{"compound": "V2MnCo", "space_group": "P4/mmm", "system": "(110) surface, 6.1 Å film", "method": "vdW-DF-cx", "surface energy [J/m²]": 3.09}
{"compound": "MnFe6", "space_group": "C2/m, monoclinic", "method": "PET-OMat-S (machine-learned potential)", "lowest optical phonon at the zone centre (negative if imaginary) [cm⁻¹]": 165.0}
{"compound": "body-centered cubic niobium", "system": "(001) surface plane, 16.5 Å slab", "method": "PBEsol", "density of states within about 0.2 eV of the Fermi level [states/eV per atom]": 1.253}
{"compound": "Fe4Te7S", "space_group": "R3, rhombohedral", "method": "PBEsol", "density of states within about 0.4 eV of the Fermi level [states/eV per atom]": 0.377}
{"compound": "antimony sulfoiodide (SbSI)", "space_group": "Pnma, orthorhombic", "system": "Se_I, substituted fraction x = 1/8", "method": "PBE+D3(BJ)", "net spin moment of the cell [μB]": 0.964, "largest spin moment on one atom [μB]": 0.294}
{"compound": "MgZnO2", "space_group": "R-3m, rhombohedral", "method": "PBE", "lattice constant a [Å]": 3.042, "lattice constant c [Å]": 14.81}
{"compound": "boron phosphide (BP)", "system": "freestanding sheet", "method": "HSE06", "electron affinity [eV]": 4.08}
{"compound": "Sb2SeTe2", "system": "Va_Sb[0] (next to 6 Te) in a sheet, 35-atom supercell", "method": "PBEsol", "height between the outermost atoms [Å]": 7.259, "mean outward shift of the defect site's first shell of neighbours [Å]": -0.274, "largest shift of a host atom [Å]": 0.482}
{"compound": "NiAl7", "space_group": "I4/mmm, tetragonal", "method": "PBE", "density of states within about 0.4 eV of the Fermi level [states/eV per atom]": 0.347}
{"compound": "Sn2Pb6Se5Te3", "space_group": "Pm, monoclinic", "method": "PBEsol", "formation energy [eV per atom]": -0.44}
{"compound": "rock salt nickel(II) oxide", "system": "(110) surface plane, 5.7 Å slab", "method": "optB86b-vdW", "remark": "doubtful", "density of states within about 0.2 eV of the Fermi level [states/eV per atom]": 1.025}
{"compound": "NbWC", "space_group": "P4/nmm, tetragonal", "system": "Zr_Nb, substituted fraction x = 1/8", "method": "r2SCAN", "lattice constant a [Å]": 3.230, "lattice constant c [Å]": 7.628, "mean distance from the doped site to its 5 nearest neighbours [Å]": 2.301, "change in volume per atom [%]": 1.133}
{"compound": "K4ZnAsP", "space_group": "R3m, rhombohedral", "system": "Al_Zn, substituted fraction x = 1/4", "method": "LDA", "remark": "doubtful: it includes the strain energy of another functional's geometry", "substitution energy [eV]": 0.73}
{"compound": "SnGeO4", "space_group": "P2/c, monoclinic", "system": "Va_Ge[0], 24-atom supercell", "method": "r²SCAN+D3(BJ)-ATM", "net spin moment of the cell [μB]": 4, "largest spin moment on one atom [μB]": 0.764}
{"compound": "Hf3ZrN4", "space_group": "Cm, monoclinic", "system": "Hf_Zr[0], 40-atom supercell", "method": "LDA", "density of states within about 0.4 eV of the Fermi level [states/eV per atom]": 0.248}
{"compound": "Al2PAs", "space_group": "R3m, rhombohedral", "system": "(11-20) surface plane, 6.0 Å slab", "method": "PBE+D3(BJ)", "remark": "doubtful: it includes the strain energy of another functional's geometry", "surface energy [J/m²]": 1.10}
{"compound": "orthorhombic tridymite (SiO2)", "space_group": "C2221", "system": "(110) surface, 13.2 Å film", "method": "HSE06@PBE", "calculated band gap [eV]": 3.48, "experiment": "bulk SiO2 (quartz, P3121): band gap 9.0 eV (approximate)"}
{"compound": "Ta5NbC3", "space_group": "Cm, monoclinic", "system": "Ta-site vanadium (site 1 of 5), with 10% vanadium", "method": "r2SCAN", "lattice constant a [Å]": 16.10, "lattice constant b [Å]": 3.098, "lattice constant c [Å]": 4.923, "mean distance from the doped site to its 3 nearest neighbours [Å]": 2.090, "change in volume per atom [%]": -1.572}
{"compound": "galena (PbS)", "space_group": "Fm-3m", "method": "PBE", "remark": "doubtful: it includes the strain energy of another functional's geometry", "formation energy [eV per atom]": -0.55, "experiment": "formation enthalpy -100.4 kJ/mol, or -0.5203 eV/atom (298 K)"}
{"compound": "InCr3O4Cl4", "system": "freestanding sheet", "method": "PBE", "largest spin moment on one atom [μB]": 2.447}
{"compound": "SiGe5N8", "space_group": "I-4, tetragonal", "system": "Ga_Ge (site 2 of 2), with 10% gallium", "method": "r²SCAN+rVV10", "net spin moment of the cell [μB]": 1, "largest spin moment on one atom [μB]": 0.078}
{"compound": "carbon (C)", "system": "B_C in a sheet, with 5.56% boron", "method": "PBE", "height between the outermost atoms [Å]": 0.000, "mean distance from the doped site to its 3 nearest neighbours [Å]": 1.495, "change in area per atom [%]": 1.896}
{"compound": "CaZn2Sb2", "space_group": "P-3m1, trigonal", "system": "Sr_Ca, substituted fraction x = 1/6", "method": "r2SCAN", "remark": "doubtful: it includes the strain energy of another functional's geometry", "substitution energy [eV]": -0.19}
{"compound": "TaWS3Se", "space_group": "C2/m, monoclinic", "system": "freestanding sheet, 1 monolayer", "method": "rev-vdW-DF2", "density of states within about 0.2 eV of the Fermi level [states/eV per atom]": 0.481}